Computed values

Formula	System	Theory	Remark	Result
SiCl2* → SiCl* + Cl* on the Si-terminated Mo5Si3(110) surface	-	harmonic transition-state theory on optB88-vdW//rev-vdW-DF2	the same calculation in rev-vdW-DF2 missed its lab check on barriers	log₁₀ of the forward rate constant kf (s⁻¹) at 200 °C 4.1; log₁₀ of the forward rate constant kf (s⁻¹) at 300 °C 5.6; log₁₀ of the forward rate constant kf (s⁻¹) at 400 °C 6.6; log10 of the reverse rate constant in s⁻¹ at 300 °C, per site at unit coverages 3.2; log10 γ at 300 °C, γ = reaction probability per gas-surface collision 0.0
the reaction CHCHCCH(O)CH2CH2CCH* + O* → CHCHCCH(O)CH2CH2CC* + OH* on Rh(100)	-	harmonic transition-state theory on RPBE//rev-vdW-DF2	-	200 °C forward rate constant per site at unit coverages, log10(k/s⁻¹) 1.6; 300 °C forward rate constant per site at unit coverages, log10(k/s⁻¹) 3.6; 400 °C forward rate constant per site at unit coverages, log10(k/s⁻¹) 5.0; log10 of the reverse rate constant in s⁻¹ at 300 °C, per site at unit coverages 1.9
reaction (EtCp)* → cyclo[C(CHCH3)CHCHCHCH]* + H* on Al-terminated NiAl(100)	-	harmonic transition-state theory on rev-vdW-DF2	this method missed its lab check on barriers	log₁₀ of the forward rate constant kf (s⁻¹) at 200 °C 6.2; log₁₀ of the forward rate constant kf (s⁻¹) at 300 °C 7.4; log₁₀ of the forward rate constant kf (s⁻¹) at 400 °C 8.2; log10 of the reverse rate constant in s⁻¹ at 300 °C, per site at unit coverages 3.8
the reaction SiH2Cl2* → SiHCl2* + H* on Si-terminated Mo3Si(110) precovered with 3.7 PF3 per nm²	1.35 nm² cell	harmonic transition-state theory on optB88-vdW//rev-vdW-DF2	the same calculation in rev-vdW-DF2 missed its lab check on clean surfaces' barriers; the layer rearranges into a higher form than its reference, and a lower one may exist; an adsorbed state may be short-lived	log₁₀ of the forward rate constant kf (s⁻¹) at 200 °C 12.3; log₁₀ of the forward rate constant kf (s⁻¹) at 300 °C 12.5; log₁₀ of the forward rate constant kf (s⁻¹) at 400 °C 12.6
surface reaction RhCl3* → RhCl2* + Cl* on RhAl (110), Al/Rh-terminated, carrying 5.9 Cl per nm² beforehand	cell cross-section 1.01 nm^2	harmonic transition-state theory on rev-vdW-DF2	this method missed its lab check on clean surfaces' barriers; an adsorbed state may be short-lived; the saddle has no imaginary mode on a rigid slab; may be too fast, as any rise to the separated fragments isn't counted	log₁₀ of the forward rate constant kf (s⁻¹) at 200 °C 12.0; log₁₀ of the forward rate constant kf (s⁻¹) at 300 °C 12.1; log₁₀ of the forward rate constant kf (s⁻¹) at 400 °C 12.2
the reaction MoF2* + H* → MoF* + HF* on Mo(321)	-	harmonic transition-state theory on r2SCAN+rVV10//rev-vdW-DF2	the same calculation in rev-vdW-DF2 missed its lab check on barriers	200 °C forward rate constant per site at unit coverages, log10(k/s⁻¹) -8.3; 300 °C forward rate constant per site at unit coverages, log10(k/s⁻¹) -4.4; 400 °C forward rate constant per site at unit coverages, log10(k/s⁻¹) -1.7; log10 of the reverse rate constant in s⁻¹ at 300 °C, per site at unit coverages 9.5
the reaction H2* + Cl* → HCl* + H* on Ni/Si-terminated NiSi(010) (axes b < a < c)	-	harmonic transition-state theory on rev-vdW-DF2	this method missed its lab check on barriers	200 °C forward rate constant per site at unit coverages, log10(k/s⁻¹) 3.7; 300 °C forward rate constant per site at unit coverages, log10(k/s⁻¹) 5.2; 400 °C forward rate constant per site at unit coverages, log10(k/s⁻¹) 6.2; log10 of the reverse rate constant in s⁻¹ at 300 °C, per site at unit coverages 10.6
elementary step *SiHI → *SiI + *H on tetragonal-phase MoSi2(110) with mixed Mo/Si termination	-	harmonic transition-state theory on RPBE//rev-vdW-DF2	only an estimate, as no saddle converged; further bonds break past the saddle	log₁₀ of the forward rate constant kf (s⁻¹) at 200 °C 12.3; log₁₀ of the forward rate constant kf (s⁻¹) at 300 °C 12.3; log₁₀ of the forward rate constant kf (s⁻¹) at 400 °C 12.4; log10 of the reverse rate constant in s⁻¹ at 300 °C, per site at unit coverages 10.8